First-principles data

K2BC3N3 (Fdd2), Se substituting for N (4-fold site), 1 in 12
functional: r²SCAN
theoretical widest DOS gap near the Fermi level EF: 1.650 eV
theoretical occupied-unoccupied gap: 1.650 eV

Ba2Se3 (P-1), (010) surface, 4.9 Å film
functional: r²SCAN
ionization energy: 4.26 eV

SiGe (Cm), (010) surface, 5.9 Å film, hydrogen-capped
functional: DFT-LDA
theoretical energy band gap: 1.43 eV
lab value: Si0.5Ge0.5 (alloy, amorphous): optical gap = 1.45 eV (film, hydrogenated a-Si,Ge:H, about 50 at.% Ge, glow discharge, Tauc plot)

monoclinic NaO₂Br (No. 14), Cl on the Br site, dopant: Cl, 12.5%
functional: HSE
cell parameter a: 4.419 Å
length of lattice vector b: 11.27 Å
cell length c: 6.531 Å
average bond length at the dopant site (2 nearest neighbors): 1.561 Å
volume change per atom: 0.362 %

tetragonal Ga₃Re (No. 136), (100) slab, slab thickness = 9.7 Å
functional: GGA-PBEsol
WF: 4.38 eV

orthorhombic Pb₂MgS₃ (No. 71), (010) slab, slab thickness = 11.5 Å
functional: GGA-PBEsol
conduction band minimum below the vacuum level: 3.26 eV

tetragonal Ag₂MgGeS₄ (No. 82), Ga on the Ge site, substituted fraction x = 1/5
functional: GGA-PBEsol
substitution energy: -0.06 eV

triclinic AlInPAs (No. 1), neutral Al vacancy (next to 3 As and 1 P), 32-atom simulation cell
functional: r²SCAN
mean outward relaxation of the nearest neighbours around the defect: -0.202 Å
maximum atomic displacement in the host lattice: 0.382 Å

LaAgOSe (P4/nmm), neutral La interstitial, 32-atom cell, from the pure elements
functional: r2SCAN+D3(BJ)
defect formation enthalpy ΔHf: 3.46 eV

triclinic Sn₂W₂Te₅S₃ (No. 1)
functional: HSEsol
theoretical energy band gap: 0.00 eV

triclinic AuSb₂S₂ (No. 2), Ni on the Au site, substituted fraction x = 1/6
functional: rVV10
average DOS within approximately ±0.4 eV of the Fermi level: 0.244 states/eV per atom

monoclinic Bi₂STeI₂ (No. 6)
functional: r2SCAN+D3(BJ)
ΔHf: -0.57 eV/atom